r2SCAN+D3(BJ) predicts that an antimony-for-sulfur substitution (Sb_{S}) (site 4 of 8) in WMo2VS8 (No. 156) (sublattice concentration 1/24) has a lattice constant a of 3.171 Å, a lattice constant c of 24.92 Å, a mean distance from the doped site to its 3 nearest neighbours of 2.787 Å and a change in volume per atom of 1.679 %.
PET-OMAD-S (machine-learned potential) predicts that TiTa2Ge3Si3 (No. 5) has a formation energy of -0.49 eV per atom.
DFT (PBEsol) gives a sodium-for-indium substitution (Na_{In}) (site 1 of 2) in InSb-IV (No. 63) (sublattice concentration 1/12) a lattice constant a of 6.001 Å, a lattice constant b of 6.109 Å, a lattice constant c of 18.15 Å, a mean distance from the doped site to its 8 nearest neighbours of 3.266 Å and a change in volume per atom of 1.790 %.
hybrid DFT (HSE06) predicts that La2AgCu (No. 31) has a density of states within about 0.4 eV of the Fermi level of 0.697 states/eV per atom.
DFT (r2SCAN) predicts that the (010) surface of La5PAs4 (Immm) (6.1 Å film) has a mean distance to the nearest neighbour of 2.959 Å, a distance between the film's outermost nuclei of 3.144 Å and a shortest distance between two atoms of 2.892 Å.
r2SCAN+SOC predicts that a neutral missing arsenic atom (v_{As}) in CdSiAs2 (No. 115) (32-site supercell) has a density of states within about 0.4 eV of the Fermi level of 0.188 states/eV per atom.
mBEEF gives Zr4PdAg (No. 123) (remark: doubtful: it includes the strain energy of another functional's geometry) a formation energy of -0.36 eV per atom.
AK13 predicts that a sulfur-for-selenium substitution (S_{Se}) (next to 3 Cr and 1 Mn) in Mn2Cr3AlSe8 (No. 166) (sublattice concentration 1/16) has a theoretical widest gap near the Fermi level of 0.600 eV and a theoretical gap between filled and empty levels of 0.600 eV.
hybrid DFT (HSE06) gives TiCrMnAl (No. 216) (remark: doubtful) a theoretical band gap of 0.00 eV.
DFT (r2SCAN) predicts that P substituting for Se (next to 6 Pb) in Pb4SnS3Se2 (Cm) (1 in 6) has a lattice constant a of 14.11 Å, a lattice constant b of 4.232 Å, a lattice constant c of 10.38 Å, a mean distance from the doped site to its 6 nearest neighbours of 2.905 Å and a change in volume per atom of -2.153 %.
hybrid DFT (HSE06) predicts that Pt2Pd3Cu (110) (No. 123) (thickness t = 5.8 Å) has a density of states within about 0.2 eV of the Fermi level of 0.539 states/eV per atom.
r2SCAN+D4 predicts that La4Cs4SeS3Te4 (No. 160) has a mean electron effective mass of 0.59 electron masses.
DFT (LDA) gives La8Ge3Se5 (R-3m) a density of states within about 0.4 eV of the Fermi level of 0.304 states/eV per atom.
DFT (PBEsol) predicts that In2CoNiSb2 (No. 160) has a density of states within about 0.2 eV of the Fermi level of 0.359 states/eV per atom, a shear modulus (Hill average) of 43.24 GPa, a Young's modulus (Hill average) of 113.6 GPa, an elastic constant C11 of 156.8 GPa, an elastic constant C12 of 72.03 GPa and an elastic constant C13 of 76.17 GPa.
rev-vdW-DF2 gives a free-standing 2D crystal of CdAt2 (No. 164) (number of layers: 3) an electron affinity of 4.48 eV.
DFT (PBEsol) predicts that In2Si2O7 (No. 12) has a shear modulus (Hill average) of 63.27 GPa, a Young's modulus (Hill average) of 167.9 GPa, a Poisson's ratio (Hill average) of 0.327, a longitudinal speed of sound in a polycrystal of 7.027 km/s, a transverse speed of sound in a polycrystal of 3.564 km/s and an elastic Debye temperature of 518.7 K.